Task: estimate the r2SCAN meta-GGA result for largely disordered Pt<sub>3</sub>Zr/amorphous ZrO<sub>2</sub>, interfacial oxygen 2 nm⁻² (remark: a learned potential made the glass).
Answer: metal work function after separation from the dielectric 4.510 eV and W<sub>sep</sub> (unrelaxed) 4.442 J m⁻²

Task: estimate the r²SCAN+rVV10 result for bcc Mo (111) covered by hexagonal BN (0001) (remark: this method missed its lab check).
Answer: out-of-plane electronic dielectric constant of the film 2.73

Task: estimate the r²SCAN+rVV10 result for the NiAl (110)–HfSe<sub>2</sub> monolayer interface.
Answer: W<sub>ad</sub> (unrelaxed) 0.365 J m⁻², interlayer distance 3.189 angstrom, work function Φ of the contact 4.888 eV and ΔE<sub>vac</sub> on adding the sheet 0.165 eV

Task: estimate the r²SCAN+rVV10 result for rhombohedral B<sub>6</sub>As (10-11) covered by cubic Li<sub>2</sub>Se (110).
Answer: W<sub>sep</sub> 1.02 J m⁻², shortest interfacial contact distance 2.11 angstrom and interface dipole potential step ΔV -2.05 eV

Task: estimate the r²SCAN+rVV10 with HSE06 band edges result for Fm-3m TbAs(100) on P63/mmc LiNbO2(0001) (remark: this method failed a lab check: a barrier's change between two metals on one substrate; 4f levels left out).
Answer: n-type barrier height 2.17 eV and p-type barrier height 0.18 eV

Q: What does r²SCAN with hybrid band edges give for amorphous LaTaO<sub>4</sub>/MoSe<sub>2</sub> monolayer (remark: a learned potential made the glass; this method failed its lab check)?
A: The conduction band discontinuity (LaTaO<sub>4</sub> relative to MoSe<sub>2</sub>) is 2.312 eV and the valence band discontinuity (barrier for holes) is 1.686 eV.

Q: What does r²SCAN+rVV10 give for orthorhombic As<sub>2</sub>O<sub>5</sub> (100) covered by orthorhombic PtSi (101) (remark: this method failed a lab check: work of separation)?
A: The W<sub>sep</sub> is 1.91 J m⁻².

Q: What does r2SCAN meta-GGA give for crystalline V<sub>3</sub>NbC<sub>4</sub>/amorphous HfO<sub>2</sub>, interfacial oxygen 2 nm⁻² (remark: a learned potential made the glass; this method failed its lab check)?
A: The EWF is 4.983 eV.

Q: What does r²SCAN+rVV10 give for Cmce Ga(100) on R-3m Sb(0001)?
A: The W<sub>sep</sub> is 0.62 J m⁻², the shortest interfacial contact distance is 3.10 angstrom and the contact potential across the interface is 0.16 eV.

Task: estimate the r²SCAN+rVV10 result for cubic V<sub>3</sub>Sn (110) covered by cubic BaMoO<sub>3</sub> (110).
Answer: W<sub>sep</sub> 3.45 J m⁻², shortest interfacial contact distance 1.87 angstrom and contact potential across the interface -0.49 eV

Q: What does r²SCAN with HSE06 band edges give for a PtTe contact on 4H-SiC (000-1) (remark: this method failed its lab check)?
A: The n-type barrier height is 1.46 eV and the p-type barrier height is 1.68 eV.

Task: estimate the r²SCAN+rVV10 with HSE06 band edges result for P-31m Ta2N(10-10) on P-421m AgYTe2(001) (remark: this method failed a lab check: a barrier's change between two metals on one substrate).
Answer: n-type barrier height 0.31 eV and p-type barrier height 1.13 eV